gaseous Rh(NH2)2, name: diamidorhodium
functional: CCSD(T)//ωB97X-D3(BJ)
remark: not checked against measurements; a ground state's spin is unsure
adiabatic ionization energy: 7.77 eV
adiabatic electron affinity: 1.30 eV

gaseous SiH3F, name: fluorosilane
functional: ωB97M-V//ωB97X-D3(BJ)
remark: not checked against measurements
adiabatic ionization energy (the cation is in loosely held pieces): 11.08 eV

gaseous AlBrI2, name: bromodiiodoaluminium
functional: r2SCAN-D4//ωB97X-D3(BJ)
adiabatic ionization energy: 9.31 eV

gaseous CH3CO, name: acetyl radical
functional: r2SCAN-D4//ωB97X-D3(BJ)
adiabatic ionization energy: 7.06 eV